Computed values

Calculations on a Ni_Li center (site 1 of 2) in lithium hexafluoroplumbate (space group R3) (1 in 8) with WC (remark: doubtful: the moment doesn't fit the electron count, so bands are partly filled on this k-mesh) yield a net spin magnetic moment per cell of 1.593 Bohr magnetons and a largest local magnetic moment (spin contribution) of 1.619 Bohr magnetons.
Calculations on a P_Te center (site 4 of 4) in HgZn7S4Te4 (space group P3m1) (1 in 12) with B3LYP (remark: doubtful) yield a net spin magnetic moment per cell of 0.000 Bohr magnetons and a largest local magnetic moment (spin contribution) of 0.127 Bohr magnetons.
Calculations on a neutral Vac_O center (site 5 of 6) in CuZn2WO6 (space group P1) (30-atom cell) with AM05 yield a net spin magnetic moment per cell of 1 Bohr magnetons and a largest local magnetic moment (spin contribution) of 0.440 Bohr magnetons.
Calculations on a neutral Hg vacancy in CuHgF5 (space group P-1) (28-atom cell) with mBEEF yield a net spin magnetic moment per cell of 0.000 Bohr magnetons and a largest local magnetic moment (spin contribution) of 1.062 Bohr magnetons.
With DFT (PBEsol), we obtain for Cd substituting for Sc in ScNbO4 (space group C2/m) (1 in 6) a net spin magnetic moment per cell of 1 Bohr magnetons and a largest local magnetic moment (spin contribution) of 0.168 Bohr magnetons.
With DFT (PBEsol), we obtain for an Al_Ni center (6-fold site) in ScNi5 (space group P6/mmm) (3.33% Al) (remark: doubtful) a net spin magnetic moment per cell of 3.95 Bohr magnetons.
With DFT (PBEsol), we obtain for a Fe_Ti center (8-fold site) in Ti5Ge3 (space group P6_3/mcm) (1 in 20) (remark: doubtful) a net spin magnetic moment per cell of 1.997 Bohr magnetons.
Calculations on a neutral Si vacancy (6-fold site) in HfGe3Si2N8 (space group R3m) (28-atom cell) with DFT (r2SCAN) yield a net spin magnetic moment per cell of 4 Bohr magnetons and a largest local magnetic moment (spin contribution) of 0.526 Bohr magnetons.
With r²SCAN+rVV10, we obtain for a Mn_Sc center (site 2 of 2) in Y2Sc2GaN5 (space group R3m) (1 in 6) a net spin magnetic moment per cell of 4 Bohr magnetons and a largest local magnetic moment (spin contribution) of 3.600 Bohr magnetons.
With DFT (r2SCAN), we obtain for a Mn_Cu center (site 2 of 2) in Cu3Ga3SiSe8 (space group P-4) (1 in 6) (remark: doubtful: the moment doesn't fit the electron count, so bands are partly filled on this k-mesh) a net spin magnetic moment per cell of 4.223 Bohr magnetons and a largest local magnetic moment (spin contribution) of 4.144 Bohr magnetons.
With DFT (r2SCAN), we obtain for N substituting for O in Ba2ScBiO6 (space group R-3) (1 in 18) a net spin magnetic moment per cell of 1 Bohr magnetons and a largest local magnetic moment (spin contribution) of 0.748 Bohr magnetons.
Calculations on Li substituting for Ge in thortveitite-type Sc2Ge2O7 (space group C2/m) (25% Li) with DFT (PBEsol) yield a net spin magnetic moment per cell of 3 Bohr magnetons and a largest local magnetic moment (spin contribution) of 0.709 Bohr magnetons.
Calculations on a Cd_In center (site 1 of 2) in monoclinic indium vanadate (space group C2/m) (1 in 4) with DFT (PBEsol) yield a net spin magnetic moment per cell of 0.999 Bohr magnetons and a largest local magnetic moment (spin contribution) of 0.170 Bohr magnetons.
Calculations on a Ni_Sn center in kesterite CZTSe (space group I-4) (1 in 5) with r²SCAN+rVV10 yield a net spin magnetic moment per cell of 2 Bohr magnetons and a largest local magnetic moment (spin contribution) of 1.244 Bohr magnetons.
With optB88-vdW, we obtain for a Na_Ca center in PbCl2-type calcium fluoride (1 in 8) a net spin magnetic moment per cell of 0.999 Bohr magnetons and a largest local magnetic moment (spin contribution) of 0.189 Bohr magnetons.
Calculations on W substituting for Cu (site 1 of 2) in BaCu3O4 (space group Cmmm) (1 in 12) with r²SCAN+rVV10 yield a net spin magnetic moment per cell of 3.078 Bohr magnetons and a largest local magnetic moment (spin contribution) of 0.534 Bohr magnetons.
With TM, we obtain for a Cr_Nb center in niobium diarsenide (space group C2/m) (16.7% Cr) (remark: doubtful) a net spin magnetic moment per cell of 1 Bohr magnetons.
With GAM, we obtain for Re substituting for Ta in TaVO5 (space group Pnma) (1 in 4) (remark: doubtful: the moment doesn't fit the electron count, so bands are partly filled on this k-mesh) a net spin magnetic moment per cell of 1.5 Bohr magnetons and a largest local magnetic moment (spin contribution) of 0.857 Bohr magnetons.
With DFT (PBEsol), we obtain for Ga substituting for Mn (site 2 of 2) in α-MnMoO4 (space group C2/m) (1 in 4) (remark: not the ground state) a net spin magnetic moment per cell of 14 Bohr magnetons and a largest local magnetic moment (spin contribution) of 3.976 Bohr magnetons.
With hybrid DFT (HSE06), we obtain for a neutral Vac_Se center in Cr5Te6Se2 (space group C2/m) (26-atom cell) a net spin magnetic moment per cell of 30.23 Bohr magnetons and a largest local magnetic moment (spin contribution) of 3.544 Bohr magnetons.
With DFT (r2SCAN), we obtain for a Ta_Gd center (site 1 of 3) in monoclinic gadolinium oxide (1 in 12) (remark: doubtful) a net spin magnetic moment per cell of 75 Bohr magnetons and a largest local magnetic moment (spin contribution) of 6.733 Bohr magnetons.
Calculations on a neutral Vac_C center in K2MgC2O6 (space group R-3m) (44-atom cell) with r²SCAN+D4 yield a net spin magnetic moment per cell of 4 Bohr magnetons and a largest local magnetic moment (spin contribution) of 1.218 Bohr magnetons.
With DFT (LDA), we obtain for a Fe_Sn center in Zn2SnSiN4 (space group I-4) (1 in 5) a net spin magnetic moment per cell of 4 Bohr magnetons and a largest local magnetic moment (spin contribution) of 3.294 Bohr magnetons.
Calculations on Al substituting for W in WO3 (space group P-421m) (1 in 8) with DFT (PBEsol) yield a net spin magnetic moment per cell of 2.997 Bohr magnetons and a largest local magnetic moment (spin contribution) of 0.886 Bohr magnetons.
Calculations on a Ge_In center (site 3 of 8) in In8Te2Se3S3 (space group Pm) (1 in 16) with rVV10 (remark: doubtful: the moment doesn't fit the electron count, so bands are partly filled on this k-mesh) yield a net spin magnetic moment per cell of 0.623 Bohr magnetons and a largest local magnetic moment (spin contribution) of 0.067 Bohr magnetons.
Calculations on a W_In center in hexagonal InGaO3 (1 in 8) with r²SCAN+rVV10 (remark: doubtful: the moment doesn't fit the electron count, so bands are partly filled on this k-mesh) yield a net spin magnetic moment per cell of 2.854 Bohr magnetons and a largest local magnetic moment (spin contribution) of 2.129 Bohr magnetons.
Calculations on Ge substituting for As in Ca3AsClBr2 (space group P4/mmm) (1 in 4) with r²SCAN+rVV10 yield a net spin magnetic moment per cell of 1 Bohr magnetons and a largest local magnetic moment (spin contribution) of 0.420 Bohr magnetons.
With DFT (LDA), we obtain for a neutral Vac_Al center (site 1 of 2) in In4GaAl2P7 (space group Imm2) (28-atom cell) (remark: doubtful: the moment doesn't fit the electron count, so bands are partly filled on this k-mesh) a net spin magnetic moment per cell of 0.507 Bohr magnetons and a largest local magnetic moment (spin contribution) of 0.139 Bohr magnetons.
Calculations on a Ni_Cu center in Sr2CuO2At (space group R-3m) (1 in 4) with DFT (LDA) yield a net spin magnetic moment per cell of 1 Bohr magnetons and a largest local magnetic moment (spin contribution) of 0.793 Bohr magnetons.
With DFT (PBEsol), we obtain for an As_Te center (site 4 of 4) in Cd5HgS2Te4 (space group P3m1) (1 in 12) (remark: doubtful) a net spin magnetic moment per cell of 0.037 Bohr magnetons and a largest local magnetic moment (spin contribution) of 0.004 Bohr magnetons.
Calculations on a Cl_O center in Sr2CoO2Br2 (space group I4/mmm) (1 in 10) with HISS yield a net spin magnetic moment per cell of 14 Bohr magnetons and a largest local magnetic moment (spin contribution) of 2.645 Bohr magnetons.
Calculations on a neutral Mn_Ni center in MnNiF6 (space group R-3) (32-atom cell) with LDA+U yield a net spin magnetic moment per cell of 23 Bohr magnetons and a largest local magnetic moment (spin contribution) of 4.208 Bohr magnetons.